Crystal; System; Theory; Remark; Result
Si; Be(Si), minimum-energy configuration at every charge state; DD-r2SCAN; -; isotropic elastic dipole in charge state -2 with the Fermi level at the VBM (positive for lattice expansion) -4.5 eV
CsCl-type RuAl; Pt(Ru); DFT-r2SCAN; not checked against measurements; principal value of the isotropic elastic dipole tensor, P (positive = expansive) 1.3 eV
MgO; Na(Mg), minimum-energy configuration at every charge state; HSEsol; not checked against measurements; isotropic elastic dipole in charge state -1 with the Fermi level at the VBM (positive for lattice expansion) 5.7 eV